DFT results

tetragonal Au₂Mn (space group I4/mmm, tetragonal), (001)-plane biaxial strain: +1.5% | DFT-PBEsol | N(E) within ~0.2 eV of EF 0.327 states/eV per atom | mean magnitude of the group velocity on the Fermi surface 7.874 10⁵ m/s | spin polarization near the Fermi level -2.83 % | highest spin moment of any atom 3.722 Bohr magnetons | strain energy 2.902 meV/atom | average in-plane stress (tensile positive) 2.009 GPa; vs expt.: unstrained Au2Mn (tetragonal, I4/mmm): ordered moment = 3.04 μB (for Mn, 290 K)
tetragonal Cd₂Ni₃Co₃C₂ (space group P4mm, tetragonal) | DFT-PBE | N(E) within ~0.2 eV of EF 0.748 states/eV per atom | spin polarization near the Fermi level 7.39 % | highest spin moment of any atom 0.224 Bohr magnetons | E − E(Pmmm ordering) 5.085 meV/atom
cubic LiCd₂Ge (space group F4̄3m, cubic) | DFT-r2SCAN | N(E) within ~0.2 eV of EF 0.356 states/eV per atom | mean magnitude of the group velocity on the Fermi surface 9.926 10⁵ m/s
orthorhombic ordered W₀.₅Mo₀.₅N (space group Pmm2, orthorhombic), -3% (100) biaxial strain, out-of-plane dimension fixed | LDA (VWN) | N(E) within ~0.2 eV of EF 0.491 states/eV per atom
Pd4GeSi (space group C2/m), at 6 GPa | DFT-PBEsol | N(E) within ~0.2 eV of EF 0.346 states/eV per atom
FeCoPtNi (space group Pmmm) | DFT-PBEsol | N(E) within ~0.2 eV of EF 0.714 states/eV per atom | mean magnitude of the group velocity on the Fermi surface 3.587 10⁵ m/s | spin polarization near the Fermi level -42.28 % | highest spin moment of any atom 2.849 Bohr magnetons
orthorhombic CdSbSnBr (space group Pmmn, orthorhombic), +1.5% strain along the [010] axis, no transverse cell relaxation | DFT-PBEsol | N(E) within ~0.2 eV of EF 0.280 states/eV per atom | strain energy 0.996 meV/atom | applied uniaxial stress (σ > 0 for tension) 0.826 GPa
tetragonal Al₂Ba (space group P4/nmm, tetragonal) | DFT-PBE | N(E) within ~0.2 eV of EF 0.276 states/eV per atom
tetragonal In₂CuCo (space group P4/mmm, tetragonal) | DFT-PBEsol (remark: not the ground state) | N(E) within ~0.2 eV of EF 0.399 states/eV per atom | mean magnitude of the group velocity on the Fermi surface 5.830 10⁵ m/s | spin polarization near the Fermi level -15.56 % | highest spin moment of any atom 0.689 Bohr magnetons
orthorhombic NiCoRuSi₆ (space group Imm2, orthorhombic) | DFT (LDA) | N(E) within ~0.2 eV of EF 0.338 states/eV per atom
titanium(III) nitride, (110)-plane biaxial strain: -1.5% | DFT-PBE | N(E) within ~0.2 eV of EF 0.409 states/eV per atom | mean magnitude of the group velocity on the Fermi surface 7.170 10⁵ m/s | strain energy 8.252 meV/atom | average in-plane stress (tensile positive) -9.352 GPa
tetragonal ordered Hf₀.₅Ti₀.₅N (space group P4/mmm, tetragonal) | DFT-r2SCAN | N(E) within ~0.2 eV of EF 0.400 states/eV per atom | mean magnitude of the group velocity on the Fermi surface 7.549 10⁵ m/s
rhombohedral BiCuSe₂ (space group R3m, rhombohedral) | TPSS | N(E) within ~0.2 eV of EF 0.362 states/eV per atom | mean magnitude of the group velocity on the Fermi surface 3.355 10⁵ m/s
rock salt aluminium arsenide | DFT (LDA) | N(E) within ~0.2 eV of EF 0.400 states/eV per atom | mean magnitude of the group velocity on the Fermi surface 7.634 10⁵ m/s | energy relative to wurtzite 208.8 meV/atom
trigonal Ta₂Si₃C₄Ge (space group P3m1, trigonal) | DFT (LDA) | N(E) within ~0.2 eV of EF 0.467 states/eV per atom
tetragonal AlBiLa₂O₆ (space group P4/mmm, tetragonal) | DFT-PBE | N(E) within ~0.2 eV of EF 0.373 states/eV per atom
rhombohedral HfTi₂MnO₆ (space group R3, rhombohedral) | DFT (LDA) (remark: doubtful) | N(E) within ~0.2 eV of EF 0.289 states/eV per atom | spin polarization near the Fermi level -84.68 % | highest spin moment of any atom 4.183 Bohr magnetons
tetragonal ordered PbSn₀.₅Ge₀.₅ (space group P4̄m2, tetragonal) | DFT (LDA) | N(E) within ~0.2 eV of EF 0.190 states/eV per atom | mean magnitude of the group velocity on the Fermi surface 6.806 10⁵ m/s | polycrystalline shear modulus in the Voigt-Reuss-Hill approximation 17.03 GPa | Hill Young's modulus EH 44.96 GPa | elastic tensor component C11 67.02 GPa | elastic tensor component C12 24.28 GPa
hexagonal Al₇Co (space group P6̄m2, hexagonal) | DFT-PBE | N(E) within ~0.2 eV of EF 0.435 states/eV per atom | spin polarization near the Fermi level -10.95 % | highest spin moment of any atom 0.458 Bohr magnetons
tetragonal MnCoCu₂O₄ (space group I4̄m2, tetragonal) | LDA+U | N(E) within ~0.2 eV of EF 0.538 states/eV per atom | spin polarization near the Fermi level -36.31 % | highest spin moment of any atom 3.958 Bohr magnetons
TiCrC2 (space group R-3m), +1.6% biaxial strain in the (11-20) plane | DFT-r2SCAN | N(E) within ~0.2 eV of EF 0.439 states/eV per atom | mean magnitude of the group velocity on the Fermi surface 3.109 10⁵ m/s
trigonal H₂CoO₂ (space group P3̄m1, trigonal), (0001)-plane biaxial strain: -1.5% | r²SCAN+rVV10 (remark: doubtful: the average over energy may be far from the value at the Fermi level itself, and can even change the other way) | N(E) within ~0.2 eV of EF 0.966 states/eV per atom
HfZr2TiN4 (space group Pmm2), -3% biaxial strain in the (001) plane | DFT-r2SCAN | N(E) within ~0.2 eV of EF 0.343 states/eV per atom | strain energy 37.24 meV/atom | average in-plane stress (tensile positive) -17.98 GPa
monoclinic PdPtIr₂Si₄ (space group Pm, monoclinic), -3.6% (001) biaxial strain, out-of-plane dimension fixed | DFT-PBEsol | N(E) within ~0.2 eV of EF 0.143 states/eV per atom | strain energy 65.22 meV/atom | average in-plane stress (tensile positive) -21.98 GPa